Q: What does HSE06@PBE give for a two-dimensional (2D) nanosheet of PbFCl-type PbFI (number of layers: 2)?
A: The computed minimum direct band gap is 2.816 eV.

Q: What does PBE+D3 give for the (11-20) surface of MgCdSe2 [P3m1] (8.6 Å film)?
A: The ionization potential (IP) is 6.05 eV.

Q: What does PBEsol give for cubic boron antimonide?
A: The volume is 17.8 Å^3/atom.

Task: estimate the PBE result for a bismuth substitutional on germanium (Bi_Ge) (site 1 of 2) in SnGeSiN4 [Pm] (substituted fraction x = 1/4) (remark: doubtful).
Answer: net μ_spin per cell 0.332 μ_B and maximum site-projected spin moment 0.059 μ_B

Task: estimate the PBEsol result for In2SiGeO7 [Cm].
Answer: computed VBM–CBM gap 2.04 eV

Q: What does revPBE give for the (11-20) surface of CoPdNi [P3m1] (6.5 Å film)?
A: The DOS near EF (about ±0.2 eV) is 1.133 states/eV per atom, the spin polarization near the Fermi level is -67.40 % and the maximum site-projected spin moment is 2.019 μ_B.

Q: What does PBEsol give for neutral oxygen at an interstitial site (O_i) in niobium phosphide [P-6m2] (Nb-rich case, periodic cell with 36 atoms)?
A: The E_form is -1.77 eV.

Task: estimate the PBEsol result for a neutral Mg vacancy in Mg2CdZnO4 [P4/mmm] (32-atom cell).
Answer: average outward relaxation of the first-neighbor shell around the defect 0.174 Å and largest displacement of a host atom 0.180 Å

Task: estimate the LDA result for the (11-20) surface of B2NP [R3m] (film 5.8 angstroms in thickness).
Answer: mean nearest-neighbour (NN) spacing 1.563 Å, slab thickness between the outermost nuclei 5.417 Å and separation of the closest pair of atoms 1.425 Å

Task: estimate the r2SCAN+rVV10 result for Ti3CN2 [I4/mmm] (remark: doubtful: it includes the strain energy of another functional's geometry).
Answer: formation energy from the elements -1.74 eV per atom

Task: estimate the HSE06@PBE result for Os3Sn15O14 [Cm].
Answer: computed widest DOS gap near the Fermi level EF 2.390 eV and computed HOMO-LUMO gap 2.390 eV

Q: What does PBEsol give for the (100) surface of HfTiMo2Si4 [C2/m] (film 18.8 angstroms in thickness)?
A: The surface energy σ is 2.46 J m-2.